We ran r2SCAN meta-GGA on CaMgGa2Al (I-4m2) and found that its density of electronic states g(E) within roughly 0.2 eV on either side of the Fermi level is 0.216 states/eV per atom, its direction-averaged Drude plasma frequency is 4.644 eV, its unscreened plasma energy in the basal plane is 5.147 eV, its c-axis Drude plasma frequency is 3.422 eV, its orientationally averaged ρλ figure of merit is 20.89 10⁻¹⁶ Ω m² and its ρλ perpendicular to the c-axis is 17.21 10⁻¹⁶ Ω m².